compound; symmetry; case; theory; remark; result
exit-channel complex of the gas-phase WOF4 + SiCl(CH3)3 → WOClF3 + SiF(CH3)3 ligand exchange; -; 2S+1 = 1; ωB97X-D3(BJ); -; "r(Si–F) for the bond made in the reaction 1.67 angstrom; silicon-fluorine bond order from Mayer analysis for the bond that the reaction forms 0.80"
5-atom Sb cluster on TiN(111) terminated by a complete F layer at the positions of the next N layer; -; lowest-energy structure lying parallel to the surface; r2SCAN+rVV10; an idealized termination; "smallest Sb-Sb separation within the cluster 2.67 angstrom; shortest distance to a surface F atom 3.58 angstrom; Σq_Bader over the cluster atoms -0.13 e; net Hirshfeld spin moment of the cluster 0.8 μ_B; adhesion energy from a single-point free-cluster reference at the supported geometry (positive if bound) 0.85 eV"
a-InGaZnO (In:Ga:Zn = 2:1:3); -; "In atom (neighbours O at 2.06, 2.09, 2.21, 2.36 and 2.41 Å; H at 1.86 Å; nearest metal Zn at 3.11 Å; 1.86 Å from the defect) at interstitial H (charge -1; as H on metal; nearest metals In at 1.9 Å, In at 2.5 Å, In at 2.5 Å, Zn at 2.5 Å and Ga at 2.7 Å)"; HSE06 on r2SCAN geometries; "such values missed their lab check, which had only other elements; a learned potential made the glass; usually not the lowest form at this charge"; "¹¹⁵In nuclear quadrupole coupling constant (C_Q) 356 MHz; EFG tensor asymmetry 0.51"
a-GaZnO (Ga:Zn = 2:1); -; "Ga atom (with a share of the trapped electrons; neighbours O at 1.88, 1.90 and 1.93 Å; nearest metal Ga at 2.59 Å; 1.49 Å from the defect) at an O vacancy with one H 2.8 Å away (charge -1; as H on metal; the missing O was bonded to 2 Ga and 1 Zn; the metals nearest to the vacant site are Ga at 1.5 Å, Ga at 1.5 Å, Zn at 2.6 Å, Ga at 3.5 Å and Zn at 3.5 Å)"; r²SCAN; "such values missed their lab check; a learned potential made the glass; metals trap two of the electrons"; "⁷¹Ga C_Q -18.7 MHz; EFG tensor asymmetry 0.54"
Ge(100)-(2×1):H with one H per dimer atom; -; etch step (*Ge)2(*GeH)GeH + HF(g) → (*Ge)2GeHF + *GeH2 (HF breaking the Ge-Ge dimer bond), 1.28 nm² supercell; HSE06-D3(BJ)//r2SCAN+rVV10 with a ωB97M-V cluster correction; not checked against measurements; adsorption energy of the pre-reaction complex (negative if exothermic) -0.21 eV
amorphous In-Zn oxide (In:Zn = 1:1); -; Zn atom (bonded to 4 O at 1.92 to 2.06 Å), defect-free, quenched sample 6; r2SCAN with semicore states; "such values missed their lab check; a learned potential made the glass"; C_Q(⁶⁷Zn) 21.8 MHz
SiGe (F-43m) with V on 1.56% of the Ge sites (3.7×10²⁰ cm⁻³); -; ordered alloy, periodic array of neutral dopants, at the undoped r2SCAN lattice, no spin-orbit coupling; r²SCAN; not checked against measurements; "CBM-referenced L-valley energy of the dopant-free host 0.421 eV; doping-induced shift of the L valley relative to the conduction band edge -0.008 eV"
amorphous In-Ga-Zn oxide (In:Ga:Zn = 1:4:1); -; "O atom (bonded to 3 Ga; 3.74 Å from the defect) at an O vacancy (charge 0; the missing O was bonded to 3 In and 1 Ga; nearest metals Ga at 1.6 Å, In at 1.8 Å, In at 2.6 Å, In at 2.7 Å and Ga at 3.2 Å)"; LAK on r2SCAN geometries; "such values missed their lab check; a learned potential made the glass"; ¹⁷O quadrupole coupling constant (C_Q) 3.91 MHz
the gas-phase protolysis SiF4 + H2O2 → SiF3OOH + HF; -; -; CCSD(T)//ωB97X-D3(BJ); the same calculation in ωB97M-V missed its lab check on activation energies; enthalpy of activation at 298 K (singlet pathway, from separated reactants) 125.3 kJ/mol
amorphous In-Ga-Zn oxide (In:Ga:Zn = 1:3:2); -; "Ga atom (bonded to 4 O; 3.17 Å from the defect) at interstitial H (charge +1; as a hydroxyl; nearest metals Ga at 2.4 Å, In at 2.6 Å, Ga at 2.7 Å, Zn at 2.9 Å and Ga at 3.2 Å)"; r²SCAN; "not checked against measurements; a learned potential made the glass; without the cell's charged background, about 0.2 eV higher per unit of positive charge; with the core hole its sign may differ"; "Ga 1s BE shift (initial state only) vs. mean Ga BE of the defect-free film 0.09 eV; initial-state Ga 1s core-level shift (CLS) from the same atom's binding energy in the pristine structure 0.04 eV"
sphalerite-type AlN with 8.33% Si occupancy of the cation sites and 8.33% C occupancy of the anion sites; -; cell and ions relaxed to zero stress, single Al44Si4C4N44 SQS cell; GGA-PBEsol; not checked against measurements; energy relative to the wurtzite-type (B4) structure 32.1 meV per formula unit
Al3Ru2; I4/mmm, no. 139; Ir substituting for Al (Ir_Al), most stable of the symmetry-inequivalent sites, chemical-potential limits from the pure elements or the onset of spontaneous vacancies, other compounds neglected; PBEsol on r2SCAN geometries; not checked against measurements; "solution energy of Ir under Ru-rich conditions, relative to bulk Ir 0.84 eV; solution energy of Ir under Al-rich conditions, relative to bulk Ir 1.96 eV"
AlN(11-20), otherwise clean; -; reaction Cl* + H* → HCl(g) (recombinative desorption) at two bonded surface atoms (Al-Cl and N-H), 1.07 nm² surface cell; rev-vdW-DF2//r2SCAN+rVV10; "r2SCAN+rVV10 missed its lab check on barriers; a lower path may exist; no saddle was found"; reaction barrier 2.46 eV
4H-SiC; -; complex of Si on the C site and a C-site vacancy (Si_C–V_C), kk configuration on C sites, total magnetic moment 1 μ_B for q = -1 and 0 μ_B for q = -2; DD-r2SCAN; "the same atoms are lower as another defect; it has rearranged away from the named sites; such values missed their lab check"; "ΔE_rel at q = -1, initial geometry q = -2 0.52 eV; ΔE_rel at q = -2, initial geometry q = -1 0.85 eV"
gaseous FeCpCl(CO); -; name: carbonylchloro(cyclopentadienyl)iron; G0W0@ωB97X-D3(BJ)//ωB97X-D3(BJ); "not checked against measurements; a ground state's spin is unsure"; "binding energy of occupied level 7, counted from the highest, with levels of like energy grouped 10.0 eV; binding energy of occupied level 8, counted from the highest, with levels of like energy grouped 10.0 eV; binding energy of occupied level 9, counted from the highest, with levels of like energy grouped 10.2 eV; binding energy of occupied level 10, counted from the highest, with levels of like energy grouped 10.3 eV; binding energy of occupied level 11, counted from the highest, with levels of like energy grouped 10.3 eV; binding energy of occupied level 12, counted from the highest, with levels of like energy grouped 10.4 eV"
subsurface Si_i in Al3Ti(110) (Al termination); -; most stable subsurface site within 2.15 Å of the surface, 1.4 Si per nm²; r2SCAN+rVV10 on rescaled rev-vdW-DF2 geometries; "the same calculation in rev-vdW-DF2 missed its lab check on pure metals; metastable, as a structure with a displaced host atom lies over 1 eV lower; reference state: metastable, as a structure with a displaced host atom lies lower"; E − E(Si on surface) 1.48 eV